DFT results

1. orthorhombic magnesium silicon nitride, +2% (010) biaxial strain: PBEsol effective mass of electrons 0.34 m0
2. NaAuBr2 (space group R-3m), at 2 GPa: HSE06@PBE calculated direct band gap 2.103 eV
3. monoclinic NbCr2As12 (space group C2/c): PBE enthalpy of formation -0.12 eV/atom
4. Rb5CuSe3 (space group P-62m), +3% biaxial strain in the (11-20) plane: PBE strain perpendicular to the (11-20) plane -2.515 %
5. monoclinic H4SnN2F2 (space group C2/m), [001], [010] shear strain component = +1.5%: LDA (remark: doubtful) harmonic mean of the directional hole effective masses 0.964 m0
6. tetragonal SnGeSeTe (space group P4/mmm): LDA (remark: without LO-TO splitting) highest phonon wavenumber at q = 0 (without LO–TO splitting) 124 cm^-1
7. Ga5AlSb6 (space group P3m1): PBEsol enthalpy of formation -0.10 eV/atom
8. cubic ordered Ge0.125Si0.875 (space group P-43m), under uniaxial strain of -1% in the [111] direction: Tersoff (force field) (remark: without LO-TO splitting) highest phonon wavenumber at q = 0 (without LO–TO splitting) 535 cm^-1
9. monoclinic Sn2Ge2SeTe3 (space group Cm), under uniaxial strain of -0.8% in the [001] direction: AM05 calculated energy band gap 0.51 eV
10. Cs2NaSbCl6 double perovskite (space group Fm-3m): PBEsol unit cell dimension a 10.72 angstrom, density 3.364 g/cm³, mean nearest-neighbor separation 2.873 angstrom; vs experimental value: a = 10.77 Å (cubic, powder X-ray diffraction)
11. tetragonal MgSnZn2O4 (space group P-42m), at 8 gigapascals: MACE-MPA-0+D3(BJ) (machine-learned potential) (remark: without LO-TO splitting) highest phonon wavenumber at q = 0 (without LO–TO splitting) 515 cm^-1
12. trigonal ordered WS0.5Se1.5 (space group P-3m1): PBE calculated energy band gap 0.63 eV
13. LaLuTa2O8 (space group C2): MACE-MPA-0 (machine-learned potential) polycrystalline shear modulus in the Voigt-Reuss-Hill approximation 60.61 GPa, modulus of elasticity (Hill average) 159.4 GPa, VRH Poisson's ratio 0.315, polycrystalline longitudinal sound velocity 5.119 km/s, isotropic aggregate VS 2.661 km/s, Debye temperature from elastic constants 377.1 K
14. Sn2Si4C5Ge (space group Pm), +1.2% uniaxial strain along [100]: PET-OMAD-S (machine-learned potential) average volume per atom 13.3 Å3/atom
15. monoclinic ordered Ge0.25Si0.75 (space group Cm), under uniaxial strain of +1.5% in the [100] direction: GFN1-xTB (tight binding) effective mass of electrons 0.36 m0
16. monoclinic germanium carbide (space group Pm): rVV10 near-Fermi-level density of states (DOS, window half-width ≈ 0.2 eV) 0.231 states/eV per atom
17. NbS2Cl2 (space group C2/m), -1.2% uniaxial strain along [001]: GW (G₀W₀@PBEsol) calculated energy band gap 2.43 eV; vs experimental value: unstrained NbS2Cl2 (C2/m): band gap 1.89 eV (single crystal, 298 K, indirect, optical absorption)
18. rhombohedral Mg2AsBr (space group R-3m), +1% (10-10) biaxial strain, out-of-plane dimension fixed: PET-OMAD-S (machine-learned potential) energy difference ΔE with respect to the unstrained lattice 1.314 meV/atom, average in-plane stress (tensile positive) 0.925 GPa
19. hexagonal manganese monotelluride (space group P63/mmc): PBE mean Fermi speed 3.363 10⁵ m/s, maximum spin magnetic moment on a single atom 3.672 μB; vs experimental value: ordered moment 5 μB (NiAs type, for Mn)
20. monoclinic NbTiSi4 (space group C2/m), +1.5% (001) biaxial strain: PBEsol average volume per atom 14.7 Å3/atom
21. monoclinic ordered WSe0.5Te1.5 (space group C2/m): LDA incompressibility 55 GPa
22. trigonal Zr4Al2CN (space group P-3m1): PBE near-Fermi-level density of states (DOS, window half-width ≈ 0.2 eV) 0.366 states/eV per atom
23. monoclinic HfZr2Ti3N6 (space group Cm), -1.5% (001) biaxial strain: r2SCAN near-Fermi-level density of states (DOS, window half-width ≈ 0.4 eV) 0.350 states/eV per atom, energy difference ΔE with respect to the unstrained lattice 9.554 meV/atom, average in-plane stress (tensile positive) -9.556 GPa
24. monoclinic SrSn3O4 (space group Cm): rev-vdW-DF2 effective mass of electrons 0.91 m0
25. orthorhombic In2GaP3 (space group Imm2): HSEsol calculated direct band gap 1.671 eV
26. MgCd2ZnTe4 (space group P3m1): PBEsol incompressibility 41 GPa
27. fluorite magnesium difluoride, under uniaxial strain of -1% in the [110] direction: PBE effective mass of electrons 0.49 m0
28. rhombohedral Ni2Cu5 (space group R-3m): MEAM (force field) lowest optical-branch frequency at the BZ center (negative for an imaginary mode) 50.74 cm^-1
29. rhombohedral CuTiO2 (space group R-3m): SevenNet-l3i5 (machine-learned potential) average volume per atom 11.7 Å3/atom
30. monoclinic ZrTiSiGe (space group Pm): r2SCAN+rVV10 (remark: doubtful: it includes the strain energy of another functional's geometry) enthalpy of formation -0.78 eV/atom
31. monoclinic HfZrTa2S8 (space group P2/m), under uniaxial strain of -3% in the [010] direction: PBE calculated energy band gap 0.00 eV
32. CsLiCaF4 (space group P4/mmm): HSEsol calculated direct band gap 6.324 eV